Compound, Case, Theory, Remark, Total electron-impact ionization cross section at 70 eV [Å²], Total electron-impact ionization cross section at 100 eV [Å²], Total electron-impact ionization cross section at 200 eV [Å²], Total electron-impact ionization cross section at 500 eV [Å²], Total electron-impact ionization cross section at 1000 eV [Å²]
gaseous SeCl(OSiMe3), name: chloro(trimethylsiloxo)selenium, binary-encounter-Bethe (BEB) theory on G0W0 levels//ωB97X-D3(BJ), not checked against measurements, 21.9, 21.1, 16.4, 9.43, 5.67
gaseous CClI2, name: chlorodiiodomethyl radical, binary-encounter-Bethe (BEB) theory on G0W0 levels//ωB97X-D3(BJ), not checked against measurements, 16.1, 14.9, 11.0, 6.11, 3.61
gaseous MoCl4(NH2), name: amidotetrachloromolybdenum, binary-encounter-Bethe (BEB) theory on G0W0 levels//ωB97X-D3(BJ), not checked against measurements, 21.6, 20.7, 16.1, 9.32, 5.61
gaseous Si(iPr)F2, name: difluoro(isopropyl)silicon, binary-encounter-Bethe (BEB) theory on G0W0 levels//ωB97X-D3(BJ), not checked against measurements, 13.2, 13.2, 10.9, 6.62, 4.07
gaseous AgCl(NH3), name: amminechlorosilver, binary-encounter-Bethe (BEB) theory on G0W0 levels//ωB97X-D3(BJ), not checked against measurements, 13.4, 13.1, 10.6, 6.36, 3.90
gaseous In(OMe)2, name: dimethoxoindium, binary-encounter-Bethe (BEB) theory on G0W0 levels//ωB97X-D3(BJ), not checked against measurements, 14.5, 14.4, 12.0, 7.34, 4.54
gaseous MeC≡CMe, name: 2-butyne, binary-encounter-Bethe (BEB) theory on G0W0 levels//ωB97X-D3(BJ), not checked against measurements, 10.4, 10.0, 7.85, 4.56, 2.76
gaseous SnHCl2, name: dichlorohydridotin, binary-encounter-Bethe (BEB) theory on G0W0 levels//ωB97X-D3(BJ), not checked against measurements, 11.4, 10.7, 7.96, 4.44, 2.63
gaseous SbMe2Ph, name: dimethyl(phenyl)antimony, binary-encounter-Bethe (BEB) theory on Hartree-Fock orbitals with an ωB97M-V threshold, not checked against measurements, 23.2, 22.2, 17.2, 9.87, 5.94
gaseous Si(OMe)(OEt), name: ethoxo(methoxo)silicon, binary-encounter-Bethe (BEB) theory on G0W0 levels//ωB97X-D3(BJ), not checked against measurements, 15.4, 15.1, 12.2, 7.21, 4.38
gaseous WF4(OH), name: tetrafluoro(hydroxo)tungsten, binary-encounter-Bethe (BEB) theory on G0W0 levels//ωB97X-D3(BJ), not checked against measurements, 10.2, 10.8, 9.86, 6.47, 4.11
gaseous ZnH(SiMe3), name: hydrido(trimethylsilyl)zinc, binary-encounter-Bethe (BEB) theory on G0W0 levels//ωB97X-D3(BJ), not checked against measurements, 17.1, 16.4, 13.1, 7.87, 4.87
gaseous TeCl(OSiMe3), name: chloro(trimethylsiloxo)tellurium, binary-encounter-Bethe (BEB) theory on G0W0 levels//ωB97X-D3(BJ), not checked against measurements, 23.1, 22.0, 17.0, 9.72, 5.83
gaseous WHEt5, name: pentaethylhydridotungsten, binary-encounter-Bethe (BEB) theory on Hartree-Fock orbitals with an ωB97M-V threshold, not checked against measurements, 33.9, 32.9, 25.9, 15.0, 9.09
gaseous Ru(OMe)2, name: dimethoxoruthenium, binary-encounter-Bethe (BEB) theory on G0W0 levels//ωB97X-D3(BJ), not checked against measurements, 16.4, 16.2, 13.3, 8.00, 4.91
gaseous BCl(OEt), name: chloro(ethoxo)boron, binary-encounter-Bethe (BEB) theory on G0W0 levels//ωB97X-D3(BJ), not checked against measurements, 12.4, 12.1, 9.66, 5.68, 3.45